Simulation summary

We ran DFT-HSE06 on tetragonal La<sub>2</sub>AsSe (No. 123) and found that its calculated E<sub>g</sub> is 0.00 eV. We ran DFT-PBEsol on trigonal potassium hexafluorobismuthate(V) (No. 149) (remark: doubtful) and found that its lattice parameter a is 5.813 angstrom, its unit-cell parameter c is 5.657 angstrom and its average nearest-neighbor distance at the 6-coordinate K site is 2.660 angstrom. When tetragonal intermetallic Pd<sub>5</sub>In<sub>2</sub>Cu (No. 139) is calculated with SevenNet-0 (machine-learned potential), the single-crystal elastic constant C44 is 51.10 GPa, the VRH Poisson's ratio is 0.382, the longitudinal wave velocity of the polycrystalline aggregate is 4.178 km/s, the transverse sound velocity v<sub>t</sub> of the polycrystalline aggregate is 1.827 km/s and the θ<sub>D</sub> from elastic constants is 242.7 K. We ran revTPSS on YAgSeS (Cm) (remark: doubtful: it includes the strain energy of another functional's geometry) and found that its E<sub>form</sub> is -1.28 eV/atom.